Calculated properties

PBEsol + Boltzmann transport with a constant relaxation time gives body-centered cubic K (r2SCAN-optimized geometry) (remark: the same calculation in r2SCAN missed its lab check on Hall coefficients for a constant mean free path) an initial slope dρ_H/dB of the ordinary Hall resistivity at 295 K (negative if electron-like) of -4.78 ×10⁻¹⁰ m³/C.
PBEsol + Boltzmann transport with a constant mean free path predicts that V3Zn2N [P4132, no. 213] (r2SCAN-optimized geometry) (remark: the same calculation in r2SCAN missed its lab check) has an initial slope dρ_H/dB of the ordinary Hall resistivity at 295 K (negative if electron-like) of -18.1 ×10⁻¹⁰ m³/C.
LAK + Boltzmann transport with a constant relaxation time predicts that CaAgBi [P63/mmc, no. 194] (r2SCAN-optimized geometry) (remark: the same calculation in r2SCAN missed its lab check on Hall coefficients for a constant mean free path; without dispersion, so weakly bound layers or chains may lie too far apart; its Fermi surface is small, so slight doping could change this greatly; the mean Hall coefficient's sign depends on the scattering that is assumed; so anisotropic that a polycrystal's value can lie far from the mean) has a 295 K ordinary Hall coeff. (low field, B along a, − for electrons, + for holes) of 670 ×10⁻¹⁰ m³/C, an ordinary Hall coefficient R0 in the low-field limit (T = 295 K, H ∥ c, negative for electrons) of 876 ×10⁻¹⁰ m³/C and an ordinary Hall effect (OHE) coefficient averaged over orientations at 295 K (weak field, negative for electrons) of 738 ×10⁻¹⁰ m³/C.
PBEsol + Boltzmann transport with a constant relaxation time predicts that BaIrGe3 [I4mm, no. 107] (r2SCAN-optimized geometry) (remark: the same calculation in r2SCAN missed its lab check on Hall coefficients for a constant mean free path; the mean Hall coefficient's sign depends on the scattering that is assumed) has a 295 K ordinary Hall coeff. (low field, B along a, − for electrons, + for holes) of 1.88 ×10⁻¹⁰ m³/C, an ordinary Hall coefficient R0 in the low-field limit (T = 295 K, H ∥ c, negative for electrons) of 5.89 ×10⁻¹⁰ m³/C and an ordinary Hall effect (OHE) coefficient averaged over orientations at 295 K (weak field, negative for electrons) of 3.21 ×10⁻¹⁰ m³/C.
r2SCAN+SOC + Boltzmann transport with a constant mean free path gives Pt13In9 [C2/m, no. 12] (r2SCAN-optimized geometry with lattice parameters b < c < a) (remark: the same calculation in r2SCAN missed its lab check; the mean Hall coefficient's sign depends on the scattering that is assumed) an ordinary Hall effect (OHE) coefficient averaged over orientations at 295 K (weak field, negative for electrons) of -1.40 ×10⁻¹⁰ m³/C.
HSE06 + Boltzmann transport with a constant relaxation time gives GeP3 [R-3m, no. 166] (r2SCAN-optimized geometry) (remark: the same calculation in r2SCAN missed its lab check on Hall coefficients for a constant mean free path) a 295 K ordinary Hall coeff. (low field, B along a, − for electrons, + for holes) of -5.58 ×10⁻¹⁰ m³/C, an ordinary Hall coefficient R0 in the low-field limit (T = 295 K, H ∥ c, negative for electrons) of -4.82 ×10⁻¹⁰ m³/C and an ordinary Hall effect (OHE) coefficient averaged over orientations at 295 K (weak field, negative for electrons) of -5.32 ×10⁻¹⁰ m³/C.
r2SCAN + Boltzmann transport with a constant relaxation time predicts that Y5Ir3 [P63/mcm, no. 193] (r2SCAN-optimized geometry) (remark: this method missed its lab check on Hall coefficients for a constant mean free path; the structure isn't fully relaxed; the mean Hall coefficient's sign depends on the scattering that is assumed) has a 295 K ordinary Hall coeff. (low field, B along a, − for electrons, + for holes) of 2.35 ×10⁻¹⁰ m³/C, an ordinary Hall coefficient R0 in the low-field limit (T = 295 K, H ∥ c, negative for electrons) of -2.84 ×10⁻¹⁰ m³/C and an ordinary Hall effect (OHE) coefficient averaged over orientations at 295 K (weak field, negative for electrons) of 0.618 ×10⁻¹⁰ m³/C.
PBEsol + Boltzmann transport with electron-phonon scattering predicts that CoPtO2 [R-3m, no. 166] (remark: the same calculation in r2SCAN missed its lab check on Hall coefficients for a constant mean free path; so anisotropic that a polycrystal's value can lie far from the mean; numerically unsure, as it hardly conducts in one direction; may not be converged; the functionals disagree on the Hall coefficient's sign) has a 295 K ordinary Hall coeff. (low field, B along a, − for electrons, + for holes) of 15.3 ×10⁻¹⁰ m³/C, an ordinary Hall coefficient R0 in the low-field limit (T = 295 K, H ∥ c, negative for electrons) of -1.25 ×10⁻¹⁰ m³/C and an ordinary Hall effect (OHE) coefficient averaged over orientations at 295 K (weak field, negative for electrons) of 9.79 ×10⁻¹⁰ m³/C.
HSE06 + Boltzmann transport with a constant mean free path gives Au2Be [I4/mmm, no. 139] (r2SCAN-optimized geometry) (remark: the same calculation in r2SCAN missed its lab check; the mean Hall coefficient's sign depends on the scattering that is assumed) a 295 K ordinary Hall coeff. (low field, B along a, − for electrons, + for holes) of -0.379 ×10⁻¹⁰ m³/C, an ordinary Hall coefficient R0 in the low-field limit (T = 295 K, H ∥ c, negative for electrons) of 0.403 ×10⁻¹⁰ m³/C and an ordinary Hall effect (OHE) coefficient averaged over orientations at 295 K (weak field, negative for electrons) of -0.119 ×10⁻¹⁰ m³/C.
RPBE + Boltzmann transport with electron-phonon scattering predicts that dhcp La [P63/mmc, no. 194] (remark: the same calculation in r2SCAN missed its lab check on Hall coefficients for a constant mean free path; the structure isn't fully relaxed; the lattice has imaginary phonons at 295 K in one or more functionals; the mean free path is too short for Boltzmann transport to be reliable) has a 295 K ordinary Hall coeff. (low field, B along a, − for electrons, + for holes) of -1.06 ×10⁻¹⁰ m³/C, an ordinary Hall coefficient R0 in the low-field limit (T = 295 K, H ∥ c, negative for electrons) of -2.96 ×10⁻¹⁰ m³/C, an ordinary Hall effect (OHE) coefficient averaged over orientations at 295 K (weak field, negative for electrons) of -1.70 ×10⁻¹⁰ m³/C and a phonon-limited Hall mobility at 295 K from direction-averaged transport coefficients of 1.5 cm² V⁻¹ s⁻¹.
HSE06 + Boltzmann transport with a constant mean free path predicts that BaGaGe [P63/mmc, no. 194] (r2SCAN-optimized geometry) (remark: the same calculation in r2SCAN missed its lab check; a component's sign depends on the scattering that is assumed) has a 295 K ordinary Hall coeff. (low field, B along a, − for electrons, + for holes) of -1.87 ×10⁻¹⁰ m³/C, an ordinary Hall coefficient R0 in the low-field limit (T = 295 K, H ∥ c, negative for electrons) of -5.05 ×10⁻¹⁰ m³/C and an ordinary Hall effect (OHE) coefficient averaged over orientations at 295 K (weak field, negative for electrons) of -2.93 ×10⁻¹⁰ m³/C.
PBEsol + Boltzmann transport with a constant mean free path predicts that Zr5Pb3Te [P63/mcm, no. 193] (r2SCAN-optimized geometry) (remark: the same calculation in r2SCAN missed its lab check) has a 295 K ordinary Hall coeff. (low field, B along a, − for electrons, + for holes) of 14.2 ×10⁻¹⁰ m³/C, an ordinary Hall coefficient R0 in the low-field limit (T = 295 K, H ∥ c, negative for electrons) of -17.2 ×10⁻¹⁰ m³/C and an ordinary Hall effect (OHE) coefficient averaged over orientations at 295 K (weak field, negative for electrons) of 3.71 ×10⁻¹⁰ m³/C.
LAK + Boltzmann transport with a constant relaxation time gives Ir (r2SCAN-optimized geometry) (remark: the same calculation in r2SCAN missed its lab check on Hall coefficients for a constant mean free path; the mean Hall coefficient's sign depends on the scattering that is assumed) an initial slope dρ_H/dB of the ordinary Hall resistivity at 295 K (negative if electron-like) of 0.341 ×10⁻¹⁰ m³/C.
PBEsol + Boltzmann transport with a constant relaxation time gives MoSi2-type Hf2Cu [I4/mmm, no. 139] (r2SCAN-optimized geometry) (remark: the same calculation in r2SCAN missed its lab check on Hall coefficients for a constant mean free path; a component's sign depends on the scattering that is assumed) a 295 K ordinary Hall coeff. (low field, B along a, − for electrons, + for holes) of 0.402 ×10⁻¹⁰ m³/C, an ordinary Hall coefficient R0 in the low-field limit (T = 295 K, H ∥ c, negative for electrons) of -0.182 ×10⁻¹⁰ m³/C and an ordinary Hall effect (OHE) coefficient averaged over orientations at 295 K (weak field, negative for electrons) of 0.207 ×10⁻¹⁰ m³/C.
LAK + Boltzmann transport with a constant mean free path gives LiMgPdSn [F-43m] (r2SCAN structure) (remark: the same calculation in r2SCAN missed its lab check) an initial slope dρ_H/dB of the ordinary Hall resistivity at 295 K (negative if electron-like) of 2.60 ×10⁻¹⁰ m³/C.
r2SCAN + Boltzmann transport with a constant relaxation time predicts that AgInSe2 [R-3m, no. 166] (r2SCAN-optimized geometry) (remark: this method missed its lab check on Hall coefficients for a constant mean free path; it has a gap, or nearly one, in some functional, so may be no metal; the lattice has imaginary phonons at 295 K in one or more functionals; the mean Hall coefficient's sign depends on the scattering that is assumed) has a 295 K ordinary Hall coeff. (low field, B along a, − for electrons, + for holes) of -120 ×10⁻¹⁰ m³/C, an ordinary Hall coefficient R0 in the low-field limit (T = 295 K, H ∥ c, negative for electrons) of -133 ×10⁻¹⁰ m³/C and an ordinary Hall effect (OHE) coefficient averaged over orientations at 295 K (weak field, negative for electrons) of -124 ×10⁻¹⁰ m³/C.
LAK + Boltzmann transport with a constant mean free path gives CaZnPb [P63/mmc] (r2SCAN structure) (remark: the same calculation in r2SCAN missed its lab check; the mean Hall coefficient's sign depends on the scattering that is assumed; so anisotropic that a polycrystal's value can lie far from the mean) a 295 K ordinary Hall coeff. (low field, B along a, − for electrons, + for holes) of -74.2 ×10⁻¹⁰ m³/C, an ordinary Hall coefficient R0 in the low-field limit (T = 295 K, H ∥ c, negative for electrons) of -4.47 ×10⁻¹⁰ m³/C and an ordinary Hall effect (OHE) coefficient averaged over orientations at 295 K (weak field, negative for electrons) of -50.9 ×10⁻¹⁰ m³/C.
LAK + Boltzmann transport with a constant mean free path gives ZrCuSn [Pnma, no. 62] (geometry optimized at the r²SCAN level, axis convention b < a < c) (remark: the same calculation in r2SCAN missed its lab check; so anisotropic that a polycrystal's value can lie far from the mean) a 295 K ordinary Hall coeff. (low field, B along a, − for electrons, + for holes) of 15.2 ×10⁻¹⁰ m³/C, an ordinary Hall coefficient R0 at 295 K in a weak field parallel to b (negative for electron-like carriers) of 4.31 ×10⁻¹⁰ m³/C, an ordinary Hall coefficient R0 in the low-field limit (T = 295 K, H ∥ c, negative for electrons) of -2.39 ×10⁻¹⁰ m³/C and an ordinary Hall effect (OHE) coefficient averaged over orientations at 295 K (weak field, negative for electrons) of 5.70 ×10⁻¹⁰ m³/C.
LAK + Boltzmann transport with a constant mean free path predicts that Ba5Ga5Sn [P-6m2, no. 187] (r2SCAN-optimized geometry) (remark: the same calculation in r2SCAN missed its lab check; may not be converged) has a 295 K ordinary Hall coeff. (low field, B along a, − for electrons, + for holes) of 15.4 ×10⁻¹⁰ m³/C, an ordinary Hall coefficient R0 in the low-field limit (T = 295 K, H ∥ c, negative for electrons) of -4.09 ×10⁻¹⁰ m³/C and an ordinary Hall effect (OHE) coefficient averaged over orientations at 295 K (weak field, negative for electrons) of 8.87 ×10⁻¹⁰ m³/C.
r2SCAN + Boltzmann transport with a constant mean free path gives La2Zn17 [R-3m] (r2SCAN structure) (remark: this method missed its lab check; the bands' parts of the mean Hall coefficient nearly cancel, so unequal scattering could change even its sign) a 295 K ordinary Hall coeff. (low field, B along a, − for electrons, + for holes) of 2.48 ×10⁻¹⁰ m³/C, an ordinary Hall coefficient R0 in the low-field limit (T = 295 K, H ∥ c, negative for electrons) of 4.04 ×10⁻¹⁰ m³/C and an ordinary Hall effect (OHE) coefficient averaged over orientations at 295 K (weak field, negative for electrons) of 3.00 ×10⁻¹⁰ m³/C.
r2SCAN+SOC + Boltzmann transport with a constant mean free path predicts that Zr5Rh2In4 [Pbam, no. 55] (geometry optimized at the r²SCAN level, axis convention c < a < b) (remark: the same calculation in r2SCAN missed its lab check; so anisotropic that a polycrystal's value can lie far from the mean) has a 295 K ordinary Hall coeff. (low field, B along a, − for electrons, + for holes) of -12.5 ×10⁻¹⁰ m³/C, an ordinary Hall coefficient R0 at 295 K in a weak field parallel to b (negative for electron-like carriers) of -6.98 ×10⁻¹⁰ m³/C, an ordinary Hall coefficient R0 in the low-field limit (T = 295 K, H ∥ c, negative for electrons) of -80.7 ×10⁻¹⁰ m³/C and an ordinary Hall effect (OHE) coefficient averaged over orientations at 295 K (weak field, negative for electrons) of -33.4 ×10⁻¹⁰ m³/C.
LAK + Boltzmann transport with a constant relaxation time gives half-Heusler MgCuSb (r2SCAN-optimized geometry) (remark: the same calculation in r2SCAN missed its lab check on Hall coefficients for a constant mean free path) an initial slope dρ_H/dB of the ordinary Hall resistivity at 295 K (negative if electron-like) of 9.47 ×10⁻¹⁰ m³/C.
r2SCAN + Boltzmann transport with a constant relaxation time gives NbNiSi [Pnma, no. 62] (geometry optimized at the r²SCAN level, axis convention b < a < c) (remark: this method missed its lab check on Hall coefficients for a constant mean free path; a component's sign depends on the scattering that is assumed) a 295 K ordinary Hall coeff. (low field, B along a, − for electrons, + for holes) of -5.20 ×10⁻¹⁰ m³/C, an ordinary Hall coefficient R0 at 295 K in a weak field parallel to b (negative for electron-like carriers) of -2.52 ×10⁻¹⁰ m³/C, an ordinary Hall coefficient R0 in the low-field limit (T = 295 K, H ∥ c, negative for electrons) of -5.76 ×10⁻¹⁰ m³/C and an ordinary Hall effect (OHE) coefficient averaged over orientations at 295 K (weak field, negative for electrons) of -4.50 ×10⁻¹⁰ m³/C.
r2SCAN+SOC + Boltzmann transport with a constant relaxation time predicts that YCu4In [F-43m] (r2SCAN structure) (remark: the same calculation in r2SCAN missed its lab check on Hall coefficients for a constant mean free path; its Fermi surface is small, so slight doping could change this greatly) has an initial slope dρ_H/dB of the ordinary Hall resistivity at 295 K (negative if electron-like) of -422 ×10⁻¹⁰ m³/C.
LAK + Boltzmann transport with a constant relaxation time predicts that Zr2Cd [I4/mmm, no. 139] (r2SCAN-optimized geometry) (remark: the same calculation in r2SCAN missed its lab check on Hall coefficients for a constant mean free path; a component's sign depends on the scattering that is assumed) has a 295 K ordinary Hall coeff. (low field, B along a, − for electrons, + for holes) of 7.84 ×10⁻¹⁰ m³/C, an ordinary Hall coefficient R0 in the low-field limit (T = 295 K, H ∥ c, negative for electrons) of -1.05 ×10⁻¹⁰ m³/C and an ordinary Hall effect (OHE) coefficient averaged over orientations at 295 K (weak field, negative for electrons) of 4.88 ×10⁻¹⁰ m³/C.
HSE06 + Boltzmann transport with a constant mean free path predicts that Sr2Rh5B4 [Fmmm, no. 69] (structure optimized with r2SCAN, axes chosen so that c > b > a) (remark: the same calculation in r2SCAN missed its lab check) has a 295 K ordinary Hall coeff. (low field, B along a, − for electrons, + for holes) of 1.70 ×10⁻¹⁰ m³/C, an ordinary Hall coefficient R0 at 295 K in a weak field parallel to b (negative for electron-like carriers) of 7.80 ×10⁻¹⁰ m³/C, an ordinary Hall coefficient R0 in the low-field limit (T = 295 K, H ∥ c, negative for electrons) of 4.69 ×10⁻¹⁰ m³/C and an ordinary Hall effect (OHE) coefficient averaged over orientations at 295 K (weak field, negative for electrons) of 4.73 ×10⁻¹⁰ m³/C.
HSE06 + Boltzmann transport with a constant relaxation time gives ZrPtGa [P-62m, no. 189] (r2SCAN-optimized geometry) (remark: the same calculation in r2SCAN missed its lab check on Hall coefficients for a constant mean free path; so anisotropic that a polycrystal's value can lie far from the mean; numerically unsure, as it hardly conducts in one direction) a 295 K ordinary Hall coeff. (low field, B along a, − for electrons, + for holes) of 2.76 ×10⁻¹⁰ m³/C, an ordinary Hall coefficient R0 in the low-field limit (T = 295 K, H ∥ c, negative for electrons) of -32.0 ×10⁻¹⁰ m³/C and an ordinary Hall effect (OHE) coefficient averaged over orientations at 295 K (weak field, negative for electrons) of -8.81 ×10⁻¹⁰ m³/C.
r2SCAN + Boltzmann transport with a constant relaxation time gives Y2BiO2 [I4/mmm, no. 139] (r2SCAN-optimized geometry) (remark: this method missed its lab check on Hall coefficients for a constant mean free path; may not be converged; so anisotropic that a polycrystal's value can lie far from the mean; numerically unsure, as it hardly conducts in one direction) a 295 K ordinary Hall coeff. (low field, B along a, − for electrons, + for holes) of -0.355 ×10⁻¹⁰ m³/C, an ordinary Hall coefficient R0 in the low-field limit (T = 295 K, H ∥ c, negative for electrons) of 0.486 ×10⁻¹⁰ m³/C and an ordinary Hall effect (OHE) coefficient averaged over orientations at 295 K (weak field, negative for electrons) of -0.075 ×10⁻¹⁰ m³/C.
r2SCAN + Boltzmann transport with a constant mean free path predicts that LaCuSb2 [P4/nmm] (r2SCAN structure) (remark: this method missed its lab check; without dispersion, so weakly bound layers or chains may lie too far apart; the mean Hall coefficient's sign depends on the scattering that is assumed; so anisotropic that a polycrystal's value can lie far from the mean) has a 295 K ordinary Hall coeff. (low field, B along a, − for electrons, + for holes) of 12.2 ×10⁻¹⁰ m³/C, an ordinary Hall coefficient R0 in the low-field limit (T = 295 K, H ∥ c, negative for electrons) of 5.84 ×10⁻¹⁰ m³/C and an ordinary Hall effect (OHE) coefficient averaged over orientations at 295 K (weak field, negative for electrons) of 10.1 ×10⁻¹⁰ m³/C.
PBEsol + Boltzmann transport with a constant relaxation time predicts that Ag2Te2O7 [Imma, no. 74] (at the r2SCAN equilibrium geometry, lattice constants ordered a < c < b) (remark: the same calculation in r2SCAN missed its lab check on Hall coefficients for a constant mean free path; it has a gap, or nearly one, in some functional, so may be no metal; so anisotropic that a polycrystal's value can lie far from the mean) has a 295 K ordinary Hall coeff. (low field, B along a, − for electrons, + for holes) of -190 ×10⁻¹⁰ m³/C, an ordinary Hall coefficient R0 at 295 K in a weak field parallel to b (negative for electron-like carriers) of -148 ×10⁻¹⁰ m³/C, an ordinary Hall coefficient R0 in the low-field limit (T = 295 K, H ∥ c, negative for electrons) of -158 ×10⁻¹⁰ m³/C and an ordinary Hall effect (OHE) coefficient averaged over orientations at 295 K (weak field, negative for electrons) of -165 ×10⁻¹⁰ m³/C.
r2SCAN + Boltzmann transport with a constant mean free path gives Ru2NbAl [Fm-3m, no. 225] (r2SCAN-optimized geometry) (remark: this method missed its lab check; its Fermi surface is small, so slight doping could change this greatly; it has a gap, or nearly one, in some functional, so may be no metal; the bands' parts of the mean Hall coefficient nearly cancel, so unequal scattering could change even its sign) an initial slope dρ_H/dB of the ordinary Hall resistivity at 295 K (negative if electron-like) of -18.4 ×10⁻¹⁰ m³/C.
r2SCAN+SOC + Boltzmann transport with a constant relaxation time predicts that Ca6Ag16N [Im-3m, no. 229] (r2SCAN-optimized geometry) (remark: the same calculation in r2SCAN missed its lab check on Hall coefficients for a constant mean free path; the mean Hall coefficient's sign depends on the scattering that is assumed) has an initial slope dρ_H/dB of the ordinary Hall resistivity at 295 K (negative if electron-like) of -0.338 ×10⁻¹⁰ m³/C.